Simulation summary

crystal  space group  method  remark  result
dimagnesium tricarbide (Mg₂C₃)  #12  HSE06  without LO-TO splitting  highest optical phonon frequency at Γ 1744 cm⁻¹
NbMn₄Mg  #216  PBEsol  -  C44 69.55 GPa; largest on-site spin moment 0.409 Bohr magnetons; polycrystalline Poisson's ratio ν (Hill average) 0.358; polycrystalline longitudinal sound velocity 6.384 km/s; isotropic aggregate VS 3.005 km/s; θD^el 432.6 K